(0001)-oriented SiO2 in the α-quartz phase with an uncovered, siloxane-bridged surface, reaction GaMe3 → GaMe2* + Me* (dissociative adsorption), lateral cell size 1.44 nm² / r2SCAN+rVV10 (remark: this method missed its lab check on barriers; another bond may react more easily; may be largely strain) / reverse activation energy: 0.24 eV